When an O atom (of a hydroxyl; neighbours Ga at 1.87 Å (which has 4 O), In at 2.26 Å (6 O); H at 0.983 Å; 0.98 Å from the defect) at interstitial H (charge +1; as a hydroxyl; nearest metals Ga at 2.4 Å, Ga at 2.6 Å, In at 2.7 Å, In at 2.8 Å and Ga at 2.9 Å) in InGaZnO4 (amorphous, quench rate = 270 K/ps) is calculated with r2SCAN with a full core hole (remark: such values missed their lab check; a learned potential made the glass), the O K-edge XANES onset shift (same atom, with defect minus without) is 2.11 eV and the O K-edge XAS spectral centroid relative to that of the same atom in the absence of the defect is 1.02 eV. We ran LAK with a full core hole on r2SCAN geometries on an O atom (of a hydroxyl; neighbours Ga at 1.92 Å (which has 5 O), Zn at 2.07 Å (4 O), In at 2.52 Å (5 O); H at 0.992 Å; 0.99 Å from the defect) at interstitial H (charge +1; as a hydroxyl; nearest metals Zn at 2.3 Å, Ga at 2.4 Å, Zn at 2.7 Å, In at 2.8 Å and Ga at 2.9 Å) in amorphous In-Ga-Zn oxide (In:Ga:Zn = 3:1:2) (remark: such values missed their lab check; a learned potential made the glass) and found that its O K-edge XANES onset shift (same atom, with defect minus without) is 2.12 eV and its O K-edge XAS spectral centroid relative to that of the same atom in the absence of the defect is 0.87 eV. When an O atom (neighbours Ga at 1.84 Å (which has 4 O), Ga at 1.87 Å (4 O), Ga at 2.08 Å (5 O); 3.33 Å from the defect) at an O vacancy (charge +2; the missing O was bonded to 3 Ga; nearest metals Ga at 2.2 Å, Ga at 2.3 Å, Ga at 2.7 Å, Ga at 3.3 Å and Ga at 3.8 Å) in Ga2O3 with an amorphous structure is calculated with r2SCAN with half a core hole (remark: such values missed their lab check; a learned potential made the glass), the O K-edge XANES onset shift (same atom, with defect minus without) is 0.48 eV and the O K-edge XAS spectral centroid relative to that of the same atom in the absence of the defect is -0.07 eV. When the O atom (of those within 4 Å) whose 1s level changes most at an O vacancy (charge 0) in amorphous InGaZnO_x (In/Ga/Zn molar ratio 2/1/1) is calculated with LAK with a full core hole on r2SCAN geometries (remark: such values missed their lab check; a learned potential made the glass; some sites may ionize in a larger cell; some sites include a lasting rearrangement of the glass), the O K-edge onset shift relative to the same atom without the defect, averaged over 16 sites is -0.31 eV, the change in onset energy of an atom's O K-edge absorption on introducing the defect, lowest of 16 sites is -1.19 eV, the defect-induced shift of the O K-edge XAS onset for the same atom (highest of 16 sites) is 0.25 eV, the SD (1σ) of the shift in O K-edge XANES onset energy over 16 sites is 0.34 eV, the O K-edge XANES onset energy shift with respect to the same atom in the defect-free host, averaged over the 3 sites where the absorber is bonded to 2 In and 1 Ga is -0.35 eV and the O K-edge XANES onset energy shift with respect to the same atom in the defect-free host, averaged over the 4 sites where the absorber is bonded to 2 In and 1 Zn is -0.66 eV. We ran r2SCAN with half a core hole on an O atom (of a hydroxyl; neighbours Ga at 2.04 Å (which has 5 O), In at 2.28 Å (5 O), In at 2.34 Å (6 O); H at 0.979 Å; 0.98 Å from the defect) at interstitial H (charge +1; as a hydroxyl; nearest metals Ga at 2.5 Å, Zn at 2.6 Å, In at 2.7 Å, In at 2.9 Å and In at 3.1 Å) in amorphous InGaZnO_x (In/Ga/Zn molar ratio 3/1/1) (remark: such values missed their lab check; a learned potential made the glass) and found that its O K-edge XANES onset shift (same atom, with defect minus without) is 1.99 eV and its O K-edge XAS spectral centroid relative to that of the same atom in the absence of the defect is 1.23 eV. When an O atom (of a hydroxyl; neighbours In at 2.08 Å (which has 4 O), In at 2.15 Å (6 O); H at 0.985 Å; 0.98 Å from the defect) at interstitial H (charge +1; as a hydroxyl; nearest metals Ga at 2.4 Å, In at 2.4 Å, In at 2.7 Å, Zn at 2.8 Å and Zn at 3.0 Å) in amorphous InGaZnO_x (In/Ga/Zn molar ratio 2/1/2) is calculated with r2SCAN with a full core hole (remark: such values missed their lab check; a learned potential made the glass), the O K-edge XANES onset shift (same atom, with defect minus without) is 2.42 eV and the O K-edge XAS spectral centroid relative to that of the same atom in the absence of the defect is 0.93 eV. When an O atom (of a hydroxyl; neighbours Ga at 1.90 Å (which has 4 O), Ga at 1.97 Å (5 O); H at 0.971 Å; 0.97 Å from the defect) at interstitial H (charge +1; as a hydroxyl; nearest metals Ga at 2.4 Å, Ga at 2.4 Å, Zn at 2.4 Å, Ga at 2.7 Å and Zn at 2.8 Å) in amorphous In-Ga-Zn oxide (In:Ga:Zn = 1:2:1) is calculated with LAK with a full core hole on r2SCAN geometries (remark: such values missed their lab check; a learned potential made the glass), the O K-edge XANES onset shift (same atom, with defect minus without) is 1.59 eV and the O K-edge XAS spectral centroid relative to that of the same atom in the absence of the defect is 0.92 eV. We ran r2SCAN with a full core hole on an O atom (of a hydroxyl; neighbours In at 2.27 Å (which has 6 O), In at 2.33 Å (6 O); H at 0.978 Å; 0.98 Å from the defect) at interstitial H (charge +1; as a hydroxyl; nearest metals In at 2.6 Å, In at 2.8 Å, In at 2.9 Å, In at 3.2 Å and In at 3.3 Å) in In2O3 with an amorphous structure (remark: such values missed their lab check; a learned potential made the glass) and found that its O K-edge XANES onset shift (same atom, with defect minus without) is 2.19 eV and its O K-edge XAS spectral centroid relative to that of the same atom in the absence of the defect is 0.60 eV.